Simulation summary

La$_8$Sn$_5$P (I$\bar{4}$, #82), Sb-on-Sn substitution (SbSn) (site 1 of 2), 1 out of 10 by r2SCAN -> energy of substitution -0.97 eV
Bi$_2$S$_2$Se (Immm, #71) by N12-SX -> calculated direct band gap 1.607 eV
SrSn$_2$Te$_3$ (Pmc2$_1$, #26), (110) facet, 12.1 Å thin film by HSE06 -> average nearest-neighbor distance 3.006 angstrom, film thickness t from the outermost nuclear positions 12.42 angstrom, minimum interatomic distance 2.871 angstrom
Sc$_4$Rh$_2$PtGa (R$\bar{3}$m, #166), Al-on-Ga substitution (AlGa), 1 out of 4 by PET-MAD-S 1.6 (machine-learned potential) -> energy of substitution 0.31 eV
Ca$_3$CuN$_2$O (P4/mmm, #123) by r2SCAN -> lattice parameter a 3.491 angstrom, lattice parameter c 8.531 angstrom, D$_{calc}$ 3.638 g/cm3, average nearest-neighbor distance 2.121 angstrom, mean O–neighbor distance (6 nearest neighbors) 2.423 angstrom
LaRhNiSnSb (P4/nmm, #129), (100) facet, 6.6 Å thin film by HSE06 -> work function Φ 3.96 eV
Mg5STe2Se2 (Cm) by r2SCAN -> calculated VBM–CBM gap 2.63 eV
Ge$_3$Si$_5$ (I$\bar{4}$2m, #121) by r2SCAN -> lattice parameter a 5.517 angstrom, lattice parameter c 11.03 angstrom, D$_{calc}$ 3.543 g/cm3, average nearest-neighbor distance 2.374 angstrom, mean Si–neighbor distance (4 nearest neighbors) 2.383 angstrom